crystal; system; method; remark; lattice constant a [Å]; lattice constant c [Å]
layered hexagonal (held flat) AlN with C on 2.08% of the anion sites and O on 2.08% of the anion sites; Al48CN46O periodic cell, no epitaxial constraint, relaxed lattice; DFT (PBEsol); not checked against measurements; 3.300; 4.164